[HSE03] Ba2NbO6Ru [P4/mmm], uniaxially strained by +3% along [110], zero transverse strain: magnetic moment per atom = 0.11 μB per atom
[PBE+U] FeNa2O8Se2 [C2/c]: magnetic moment per atom = 0.00 μB per atom